First-principles data

[PBEsol] fcc cobalt metal: magnetic moment = 1.6 μB per atom; vs experiment: saturation moment per atom = 1.7 μB (fcc, approximate value)
[r2SCAN] Rh2Co in P-3m1, (10-10) surface, 4.6 Å film: magnetic moment = 1.4 μB per atom
[vdW-DF-cx] Co3AuSn2, (10-10) thin film, ~11 Å thick, indexed on the ordered crystal's axes: magnetic moment = 0.4 μB per atom
[r2SCAN] LiFeO3 in Pnna (remark: not the ground state): magnetic moment = 0.6 μB per atom
[HSEsol] rhombohedral MnFe3Ni in #160: magnetic moment = 2.2 μB per atom
[GAM] orthorhombic MnCoSi: magnetic moment = 1.3 μB per atom
[r2SCAN] VFe2Pt3, (110) thin film, ~8 Å slab cut parallel to {110} of the tetragonal parent structure, with Os occupying the outermost Fe sites (remark: doubtful): magnetic moment = 0.9 μB per atom
[MS1] IrNiO4, (001) thin film, ~10 Å thick, indexed on the ordered crystal's axes: magnetic moment = 0.1 μB per atom
[r2SCAN] tetragonal Cs2CuMnCl6 (100) in #139, 7.2-Å-thick slab: magnetic moment = 0.4 μB per atom
[r2SCAN] monoclinic Co3PdNi6 (010) in #11, 7.0-Å-thick slab: magnetic moment = 1.1 μB per atom
[r²SCAN+rVV10] CsCrTe2 in R-3m: magnetic moment = 0.8 μB per atom
[PBEsol] rhombohedral chromium gallium carbide (11-20) in #166, 8.5-Å-thick slab: magnetic moment = 0.6 μB per atom
[vdW-DF2] tetragonal CeOBiS2 (100) in #129, 8.1-Å-thick slab: magnetic moment = 0.1 μB per atom
[HSE03] CoPd5 in Cmmm, (100) surface, 3.8 Å film: magnetic moment = 0.6 μB per atom
[r2SCAN] Cs2NiBr5 in I4mm, (100) surface, 18.8 Å film: magnetic moment = 0.1 μB per atom
[HISS] rhombohedral RbErO2 (11-20) in #166, 3.4-Å-thick slab: magnetic moment = 0.8 μB per atom
[r2SCAN] cementite (Fe3C) in Pnma: magnetic moment = 1.8 μB per atom; vs experiment: saturation moment per atom = 1.2 μB (cementite, 291 K, average per Fe atom at 18 C)
[PBEsol] monoclinic NiFe2Se4 in #12: magnetic moment = 0.2 μB per atom
[HSE06+D3(BJ)] monoclinic Hf3VS4Se4 in #6: magnetic moment = 0.1 μB per atom
[r2SCAN] orthorhombic Fe2Ir (001) in #63, 4.0-Å-thick slab (remark: not the ground state): magnetic moment = 2.2 μB per atom
[PBEsol] hexagonal Fe6SiSnGe in #174: magnetic moment = 1.4 μB per atom
[HSEsol] Ir2CoZn in P4mm, (110) surface, 3.8 Å film: magnetic moment = 1.0 μB per atom
[PBEsol] orthorhombic Fe5CoAl6 in #65: magnetic moment = 0.3 μB per atom
[PBEsol] monoclinic Fe3CoPtNi5 in #6: magnetic moment = 1.3 μB per atom